Simulation summary

InSb (F-43m) with Be on 6.25% of the In sites (9.0×10²⁰ cm⁻³), periodic array of neutral dopants, at the undoped r2SCAN+rVV10 lattice, no spin-orbit coupling | LAK on r2SCAN geometries (remark: not checked against measurements) | height of the valence-band maximum (VBM) above the Fermi energy 0.296 eV | E_CBM − EF 0.669 eV
CdTe (F-43m) with N on 1.56% of the Te sites (2.3×10²⁰ cm⁻³), periodic array of neutral dopants, at the undoped r2SCAN+rVV10 lattice, no spin-orbit coupling | TASK on r2SCAN geometries (remark: not checked against measurements) | hole Fermi energy Ev − EF of the undoped host at equal hole density in the rigid-band approximation 0.081 eV | Fermi-level density of states N(EF) for the same number of holes in rigid host bands 4.3e+21 per eV per cm³